DFT results

Crystal & System & Method & Result \\
\hline
TS1 for Sn–O bond cleavage in SnF$_3$-OSn(OH)$_3$ (SnO$_2$ cluster model) by aqueous HF$_2$⁻ & 3 further explicit waters, etchant at 1 mol/L, a path on which the metal first binds the new group; at this point: Sn-F forms and H transfer & B3LYP-D4/C-PCM & Sn–O distance to the leaving group 2.032 angstrom; imaginary-mode frequency ν$_i$ (magnitude) 59 cm-1; length of the forming Sn–F bond 3.047 angstrom; angle θ between the incipient bond and the bond to the leaving group (LG) 74 ° \\
intermediate in the aqueous cleavage of the Sn-O bond of Sn(CH3)(OH)2-OSn(OH)2CH3 (a cluster model of a tin-oxo resist) by NH3 & 3 further explicit waters, etchant at 1 mol/L, a path on which the metal first binds the new group; at this point: with the bond whole and a new group other than water on the metal & B3LYP-D4/C-PCM & Sn–O distance to the leaving group 2.168 angstrom; Sn–N distance to the incoming group 2.300 angstrom; entering group–reaction centre–leaving group bond angle 170 ° \\
first intermediate in the aqueous cleavage of the Sn-O bond of Sn(CH3)2(OH)-OSn(OH)2CH3 (a cluster model of a tin-oxo resist) by HF2⁻ & 3 further explicit waters, etchant at 1 mol/L, a path on which the metal first binds the new group; at this point: with the bond whole and a new group other than water on the metal & B3LYP-D4/C-PCM & Sn–O distance to the leaving group 2.004 angstrom; Sn–F distance to the incoming group 2.114 angstrom; entering group–reaction centre–leaving group bond angle 89 ° \\